Q: What does r²SCAN give for an O atom (bonded to 2 In, 1 Ga and 1 Zn; 3.95 Å from the defect) at an O vacancy (charge +2; the missing O was bonded to 2 In and 1 Zn; nearest metals In at 1.7 Å, In at 2.4 Å, Zn at 2.8 Å, Ga at 3.1 Å and Zn at 3.5 Å) in amorphous In-Ga-Zn oxide (In:Ga:Zn = 2:1:2) (remark: such values missed their lab check; a learned potential made the glass)?
A: The quadrupole coupling C_Q of ¹⁷O is 3.30 MHz and the field-gradient asymmetry η is 0.73.

Task: estimate the HSE06-D3(BJ)//r2SCAN+rVV10 result for the etch step (*NH)(*O)SiF2 + HF(g) + HF(g) → (*NH)SiF3 + *OH + HF(g) (HF breaking the Si-O back bond, with a second HF as the proton's relay; once the site has reacted with 1 HF) on amorphous Si₂N₂O surface with 1.7 NH₂/nm², 3.4 OH/nm² and 3.4 NH/nm² (at the Si initially bonded to F at 1.58 and 1.60 Å, O at 1.62 Å and N at 1.68 Å, breaking its 1.62 Å bond, 1.18 nm² cell) (remark: not checked against measurements; a proton is already shared or passed in the adsorbed state; one patch of a glass that a learned potential made; one site of one small amorphous model; the surface is metastable, as it has a lower form).
Answer: co-adsorption energy of both molecules before reaction (negative if bound) -1.62 eV

Q: What does DD-RSH-CAM give for Au on Mg's site in MgAl2O4 spinel [Fd-3m] (remark: spin-orbit coupling matters here, and is left out; less sure for a partly filled d or f shell; the host's gap may be too wide; this method missed its lab check)?
A: The transition level above valence band (+2/+1) is 2.41 eV, the transition level below conduction band (+2/+1) is 6.82 eV, the transition level above valence band (+1/0) is 2.94 eV, the transition level below conduction band (+1/0) is 6.29 eV, the transition level above valence band (0/-1) is 4.43 eV and the transition level below conduction band (0/-1) is 4.80 eV.

Task: estimate the optB88-vdW//rev-vdW-DF2 result for AlI(CH₃CH(CH₂)CH₃)3(ads) on Al-terminated ZrAl₃(110) in the D0₂₃ structure (remark: the same calculation in rev-vdW-DF2 missed its lab check; an adsorbate has partly split).
Answer: formation energy (against Al(s), CH4(g), HI(g) and H2(g)) 4.37 eV